Computed values

| Formula | Symmetry | System | Method | Remark | Result |
|---|---|---|---|---|---|
| monoclinic InVO4 | C2/m | Tl substituting for In (site 1 of 2), 1 in 4 | evGW@r2SCAN | - | computed largest Eg near the Fermi energy 5.230 eV; computed E_LUMO − E_HOMO 5.230 eV |
| AsSr | P-6m2 | neutral interstitial helium atom (He_i), calculated in a cell of 32 atoms | HSE06 hybrid DFT | - | computed largest Eg near the Fermi energy 0.623 eV; computed E_LUMO − E_HOMO 0.623 eV |
| B6Ba2O12Pb | R-3 | strontium-for-barium substitution (Sr_Ba), substitution level 1/4 | DFT (PBEsol) | - | computed largest Eg near the Fermi energy 4.073 eV; computed E_LUMO − E_HOMO 4.073 eV |
| Ag3AsS4 | Pmn21 | gallium-for-silver substitution (Ga_Ag) (site 1 of 2), substitution level 1/12 | DFT (PBEsol) | doubtful | computed largest Eg near the Fermi energy 0.732 eV |
| AgCNO | P21/m | selenium-for-oxygen substitution (Se_O), substitution level 1/8 | r2SCAN+D3(BJ) | - | computed largest Eg near the Fermi energy 2.913 eV; computed E_LUMO − E_HOMO 2.913 eV |
| Cd5Hg2S8Zn | P1 | neutral mercury antisite on the cadmium site (Hg_Cd) (site 3 of 5), calculated in a cell of 32 atoms | GW (G0W0@r2SCAN) | - | computed largest Eg near the Fermi energy 1.320 eV; computed E_LUMO − E_HOMO 1.320 eV |
| AsIn4Sb3 | Pm | neutral antimony monovacancy (V_Sb) (site 1 of 3), calculated in a cell of 32 atoms | HSE06 hybrid DFT | - | computed largest Eg near the Fermi energy 0.346 eV; computed E_LUMO − E_HOMO 0.000 eV |
| As2In7P4Sb | Cm | silicon-for-phosphorus substitution (Si_P) (site 3 of 4), substitution level 1/12 | HSE06 hybrid DFT | - | computed largest Eg near the Fermi energy 0.207 eV; computed E_LUMO − E_HOMO 0.000 eV |